## ordered In₀.₂₅Ga₀.₇₅Sb (space group R3m), (112̄0) face, 6.7 Å slab
DFT-PBE results
mean distance to the nearest neighbour: 2.707 Å
distance between the film's outermost nuclei: 5.284 Å
shortest distance between two atoms: 2.668 Å

## AuSn₄ (space group C2/c), Hᵢ⁰ defect, pure-element reservoirs, 30-atom supercell
r²SCAN+SOC results
remark: doubtful: it includes the strain energy of another functional's geometry
defect formation energy: 0.70 eV

## ordered Cd₀.₅Zn₀.₅Te (space group P3m1), (112̄0) face, 9.0 Å slab
HSE06@PBE results
ionization energy: 5.87 eV

## Ca₂N (space group R3̄m), (112̄0) face, 3.6 Å slab
DFT-PBEsol results
density of states within about 0.2 eV of the Fermi level: 0.392 states/eV per atom

## SnCuO2 (space group P4mm)
DFT (LDA) results
density of states at the Fermi level: 0.486 states/eV per atom
mean Fermi velocity: 2.951 10⁵ m/s

## ScMo₂Ga₄ (space group I4/mmm), (101) face, 12.3 Å slab
DFT-PBE results
density of states within about 0.2 eV of the Fermi level: 0.417 states/eV per atom

## In₂AlP₃ (space group P3m1), Mg_In defect (site 1 of 2), site fraction 1/8
DFT-r2SCAN results
lattice constant a: 4.044 Å
lattice constant c: 10.06 Å
mean distance from the doped site to its 4 nearest neighbours: 2.495 Å
change in volume per atom: -0.603 %

## Bi₂O₂S (space group I4/mmm), N_O defect, site fraction 1/10
SevenNet-l3i5 (machine-learned potential) results
substitution energy: 3.69 eV

## ordered W₀.₂₅Mo₀.₇₅S₂ (space group Cm), two-dimensional crystal, 1 monolayer
DFT (LDA) results
remark: doubtful: it includes the strain energy of another functional's geometry
energy of formation: -1.04 eV/atom

## BSb (space group F4̄3m), (110) face, 3.7 Å slab
DFT-PBEsol results
ionization energy: 4.88 eV

## CuSeS (space group Pmn2₁)
PET-OMAD-S (machine-learned potential) results
shear modulus (Hill average): 26.96 GPa
Young's modulus (Hill average): 73.04 GPa
highest zone-centre vibration of the computed cell: 371.3 cm⁻¹
energy of mixing from CuS2 and CuSe2 in the Pnnm structure: 17.00 meV/atom

## ScGaAlInO₆ (space group R3), Pb_Sc defect, site fraction 1/4
DFT (LDA) results
substitution energy: 7.61 eV